First-principles data

[BEEF-vdW] WMo2C3 [Cm]: N(E) within ~0.2 eV of EF = 0.198 states/eV per atom
[rMS-RPBEl] hexagonal tantalum diboride, -1% uniaxial strain along [11-20]: N(E) within ~0.2 eV of EF = 0.339 states/eV per atom, average band velocity magnitude at EF = 8.819 10⁵ m/s, E(ε) − E(0) = 1.506 meV/atom, longitudinal stress in uniaxial tension (+) or compression (−) = -5.462 GPa
[HSEsol] VNbP2 [P-3m1]: N(E) within ~0.2 eV of EF = 0.364 states/eV per atom, average band velocity magnitude at EF = 3.337 10⁵ m/s
[r²SCAN] Na4In2PSb [Amm2]: N(E) within ~0.2 eV of EF = 0.495 states/eV per atom
[HSE] ScRhGe [P-62m]: N(E) within ~0.2 eV of EF = 0.254 states/eV per atom
[r²SCAN] Ti3TaGe2 [P-3m1]: N(E) within ~0.2 eV of EF = 0.563 states/eV per atom, direction-averaged Drude plasma frequency = 3.184 eV, ħω_p,ab = 2.440 eV, intraband plasma frequency ωp (E ∥ c) = 4.303 eV, orientation-averaged ρλ product = 17.46 10⁻¹⁶ Ω m², ρλ figure of merit for basal-plane transport = 28.72 10⁻¹⁶ Ω m²
[DFT-LDA] HfRh2Cu [Fm-3m]: N(E) within ~0.2 eV of EF = 0.868 states/eV per atom, average band velocity magnitude at EF = 2.739 10⁵ m/s
[r2SCAN+rVV10] Mg3CuNi2In3 [P-62m]: N(E) within ~0.2 eV of EF = 0.308 states/eV per atom
[GGA-PBEsol] Ga2SbSe4 [I4/m], on the lattice of Ga2SbS4: N(E) within ~0.2 eV of EF = 0.484 states/eV per atom
[GGA-PBEsol] Hf5Pd [P4/mmm]: N(E) within ~0.2 eV of EF = 1.008 states/eV per atom
[mBEEF] SnSi6C [P3m1]: N(E) within ~0.2 eV of EF = 0.119 states/eV per atom
[GGA-PBEsol] TiTa3Si2 [Fmm2]: N(E) within ~0.2 eV of EF = 0.610 states/eV per atom, Voigt–Reuss–Hill shear modulus = 130.4 GPa, VRH-averaged elastic modulus E = 323.6 GPa, orientation-averaged ρλ product = 14.00 10⁻¹⁶ Ω m², isotropic Poisson ratio (VRH) = 0.241, polycrystalline P-wave velocity = 5.775 km/s
[mBEEF] SnGe [F-43m], -0.75% biaxial strain in the (110) plane: N(E) within ~0.2 eV of EF = 0.013 states/eV per atom, E(ε) − E(0) = 1.548 meV/atom, ⟨σ∥⟩ (tension positive) = -0.986 GPa
[HSE12] CrRh [P4/mmm]: N(E) within ~0.2 eV of EF = 0.425 states/eV per atom, average band velocity magnitude at EF = 7.856 10⁵ m/s, Voigt–Reuss–Hill shear modulus = 179.5 GPa, VRH-averaged elastic modulus E = 449.5 GPa, elastic stiffness c11 = 658.4 GPa, elastic stiffness c12 = 77.45 GPa
[GGA-PBEsol] TaHf2MoCo2 [Fmm2]: N(E) within ~0.2 eV of EF = 0.904 states/eV per atom, Voigt–Reuss–Hill shear modulus = 57.90 GPa, VRH-averaged elastic modulus E = 158.4 GPa, direction-averaged Drude plasma frequency = 2.768 eV, orientation-averaged ρλ product = 16.11 10⁻¹⁶ Ω m², isotropic Poisson ratio (VRH) = 0.368
[SCAN] Hf3ZrSn2 [P-4m2]: N(E) within ~0.2 eV of EF = 0.665 states/eV per atom
[HSE] Hf6CNO [P312], -4.5% uniaxial strain along [1-100], other dimensions held: N(E) within ~0.2 eV of EF = 0.468 states/eV per atom, E(ε) − E(0) = 35.45 meV/atom, longitudinal stress in uniaxial tension (+) or compression (−) = -16.82 GPa
[GGA-PBEsol] MgTaAu2 [P4/mmm], on the lattice of MgTaIr2: N(E) within ~0.2 eV of EF = 0.540 states/eV per atom, average band velocity magnitude at EF = 6.736 10⁵ m/s, direction-averaged Drude plasma frequency = 6.926 eV, ħω_p,ab = 7.607 eV, intraband plasma frequency ωp (E ∥ c) = 5.306 eV, orientation-averaged ρλ product = 7.753 10⁻¹⁶ Ω m²
[optB88-vdW] Ta2CN [P3m1]: N(E) within ~0.2 eV of EF = 0.594 states/eV per atom, average band velocity magnitude at EF = 3.447 10⁵ m/s
[HSE] Ag2PbTe3 [Imm2]: N(E) within ~0.2 eV of EF = 0.105 states/eV per atom
[GGA-PBEsol] MnCoNi4 [Pmm2], at 5 GPa: N(E) within ~0.2 eV of EF = 1.466 states/eV per atom, spin polarization near EF = -7.21 %, largest single-site spin moment (m_max) = 1.972 μB
[revTPSS] Ge3N2 [R-3m]: N(E) within ~0.2 eV of EF = 0.240 states/eV per atom
[LDA+SOC] Ti2TaAl3 [P-3m1]: N(E) within ~0.2 eV of EF = 0.681 states/eV per atom
[GGA-PBEsol] Mn2FeNi [Pmm2], at 2 GPa: N(E) within ~0.2 eV of EF = 1.146 states/eV per atom, average band velocity magnitude at EF = 2.212 10⁵ m/s
[GGA-PBEsol] titanium(III) nitride, +2% biaxial strain in the (111) plane: N(E) within ~0.2 eV of EF = 0.420 states/eV per atom, average band velocity magnitude at EF = 6.981 10⁵ m/s, E(ε) − E(0) = 12.79 meV/atom, ⟨σ∥⟩ (tension positive) = 11.04 GPa
[r2SCAN+rVV10] Pt6Zn2N [Fm-3m]: N(E) within ~0.2 eV of EF = 0.547 states/eV per atom
[GGA-PBEsol] TiMoPtAl [Pmmm]: N(E) within ~0.2 eV of EF = 0.854 states/eV per atom, average band velocity magnitude at EF = 3.130 10⁵ m/s, Voigt–Reuss–Hill shear modulus = 77.29 GPa, VRH-averaged elastic modulus E = 205.6 GPa, direction-averaged Drude plasma frequency = 4.687 eV, orientation-averaged ρλ product = 8.686 10⁻¹⁶ Ω m²
[GGA-PBEsol] VNi [P21/m]: N(E) within ~0.2 eV of EF = 1.221 states/eV per atom, average band velocity magnitude at EF = 2.493 10⁵ m/s, Voigt–Reuss–Hill shear modulus = 93.69 GPa, VRH-averaged elastic modulus E = 247.0 GPa, isotropic Poisson ratio (VRH) = 0.318, polycrystalline P-wave velocity = 6.655 km/s
[rVV10] 1T-titanium(IV) telluride, +1.5% uniaxial strain along [1-100]: N(E) within ~0.2 eV of EF = 0.527 states/eV per atom, average band velocity magnitude at EF = 3.585 10⁵ m/s, E(ε) − E(0) = 1.104 meV/atom, longitudinal stress in uniaxial tension (+) or compression (−) = 0.909 GPa
[GGA-PBEsol] delta-NbNi3, +2% uniaxial strain along [010], other dimensions held: N(E) within ~0.2 eV of EF = 0.680 states/eV per atom, E(ε) − E(0) = 5.672 meV/atom, longitudinal stress in uniaxial tension (+) or compression (−) = 7.305 GPa
[r²SCAN] MgLaZn2Cd [I-4m2]: N(E) within ~0.2 eV of EF = 0.765 states/eV per atom, direction-averaged Drude plasma frequency = 4.915 eV, ħω_p,ab = 5.274 eV, intraband plasma frequency ωp (E ∥ c) = 4.102 eV, orientation-averaged ρλ product = 11.27 10⁻¹⁶ Ω m², ρλ figure of merit for basal-plane transport = 9.710 10⁻¹⁶ Ω m²
[r2SCAN+SOC] Y2ScZn [P4mm]: N(E) within ~0.2 eV of EF = 1.103 states/eV per atom, average band velocity magnitude at EF = 2.095 10⁵ m/s